DFT results

formula & symmetry & system & functional & remark & result \\
\hline
monoclinic Cd$_{2}$Si$_{2}$AsP$_{3}$ & #5 & - & PBEsol & without LO-TO splitting & highest Γ-point phonon frequency 473 1/cm \\
BeZn4S3Se2 & R3m & - & PBEsol+D3(BJ) & - & volume 18.9 Å³ per atom \\
tetragonal Bi$_{3}$S$_{3}$O$_{2}$ & #139 & under uniaxial strain of -1.5% in the [100] direction & PET-OMAD-S+D3(BJ) (machine-learned potential) & - & ΔE vs. the undeformed cell 1.032 meV per atom; applied uniaxial stress (σ > 0 for tension) -1.181 GPa \\
tetragonal Hf$_{2}$ZnNi$_{3}$Al$_{2}$ & #115 & - & PBEsol & - & calculated E$_{g}$ 0.00 eV \\
tetragonal PtRh$_{3}$Cu$_{2}$Al$_{6}$ & #107 & - & r2SCAN & - & theoretical density 8.240 g/cc; mean nearest-neighbour distance 2.566 Å; lattice parameter a 4.195 Å; unit-cell edge length c 18.16 Å; average distance between Rh and its 8 nearest neighbours 2.589 Å; average distance between Pt and its 8 nearest neighbours 2.613 Å \\
tetragonal Pb$_{6}$CdS$_{7}$ & #139 & - & HSE06 & - & calculated E$_{g}$^dir 1.244 eV \\
monoclinic SnSi$_{4}$O$_{9}$ & #5 & - & vdW-DF3-opt2 & - & volume 11.2 Å³ per atom \\
SrNa6F8 & R-3 & - & r2SCAN & - & lowest zone-centre optic mode frequency (negative when imaginary) 89.91 1/cm; ⟨ε$_{∞}$⟩ 1.871; long-wavelength refractive index n$_{∞}$ averaged over polarisation directions 1.368; double refraction (n$_{e}$ − n$_{o}$) 0.008 \\
orthorhombic MgZr$_{2}$In & #69 & - & r2SCAN & - & average distance between In and its 12 nearest neighbours 3.137 Å \\
CdSnBr6 & R-3 & - & r2SCAN & - & hole effective mass m$_{h}$* harmonically averaged over directions 0.855 m_e \\
orthorhombic LaZn$_{2}$GaGe & #44 & - & PBEsol+D3(BJ) & - & near-Fermi-level density of states (DOS, window half-width ≈ 0.2 eV) 0.272 states/eV per atom \\
Mg2Al2Se3Te2 & P-3m1 & - & LDA+U & - & hole effective mass m$_{h}$* harmonically averaged over directions 0.549 m_e \\
tetragonal Cu$_{2}$ZnHfS$_{4}$ & #121 & +1.6% (001) biaxial strain, out-of-plane dimension fixed & HSE06 & - & calculated E$_{g}$^dir 2.360 eV \\
tetragonal La$_{2}$Co$_{2}$PbSi & #99 & - & N12 & - & net spin moment 0.17 Bohr magnetons per atom \\
SrPtZn & P-6m2 & - & mBEEF & - & volume 24.1 Å³ per atom \\
tetragonal Ti$_{3}$Co$_{2}$Cu & #123 & +3% (001) biaxial strain & r2SCAN & doubtful & volume 14.1 Å³ per atom \\
Sc4GaN5 & C2/m & - & HSE06 & - & calculated E$_{g}$^dir 2.340 eV \\
orthorhombic BiSbIn$_{2}$O$_{6}$ & #31 & under uniaxial strain of +1% in the [001] direction & PBEsol & without LO-TO splitting & highest Γ-point phonon frequency 555 1/cm \\
CdAlPSe & R3m & - & PBEsol & without LO-TO splitting & highest Γ-point phonon frequency 403 1/cm \\
Sn2Ge4SeTe5 & P3m1 & - & TASK & - & calculated E$_{g}$^dir 0.367 eV \\
ZnSiO3 & R3c & - & PBEsol & - & C13 123.1 GPa; C33 386.3 GPa; C44 127.5 GPa; Poisson's ratio from the Hill-averaged bulk and shear moduli 0.255; longitudinal wave speed c$_{L}$ in a polycrystal 8.916 km/s; S-wave velocity of the polycrystalline material 5.111 km/s \\
rhombohedral Cs$_{2}$AuI & #160 & - & SCAN+rVV10 & - & volume 51.0 Å³ per atom \\
D1a WNi$_{4}$ & - & under uniaxial strain of +1.2% in the [110] direction & PET-OMAD-S (machine-learned potential) & - & lowest zone-centre optic mode frequency (negative when imaginary) 172.2 1/cm \\
orthorhombic SrO$_{2}$ & #71 & P = 5 GPa & r2SCAN & - & calculated E$_{g}$^dir 2.772 eV \\
Ba2PbSnSe3S & Pm & +1% uniaxial strain along [001] & HSE06 & - & calculated E$_{g}$^dir 1.803 eV \\
hexagonal Y$_{2}$O & #186 & - & HSE06 & - & formation energy per atom -1.86 eV per atom \\
orthorhombic BaPbHf$_{2}$O$_{6}$ & #44 & - & r2SCAN & - & volume 14.5 Å³ per atom \\
tetragonal Lu$_{3}$AgGa$_{2}$ & #123 & - & HSE06 & - & formation energy per atom -0.50 eV per atom \\
IrCuAl6 & P4/mmm & - & MACE-MPA-0 (machine-learned potential) & without LO-TO splitting & highest Γ-point phonon frequency 327 1/cm \\
Pb3ZnSTe2Se & Pm & - & PBEsol & - & longitudinal wave speed c$_{L}$ in a polycrystal 2.660 km/s; S-wave velocity of the polycrystalline material 1.440 km/s; Debye characteristic temperature from elastic data 154.8 K \\
orthorhombic Co$_{2}$Al$_{2}$SiGe & #74 & - & rev-vdW-DF2 & - & volume 13.8 Å³ per atom \\
tetragonal ordered AlP$_{0.8}$Sb$_{0.2}$ & #119 & - & PBEsol & - & formation energy per atom -0.45 eV per atom \\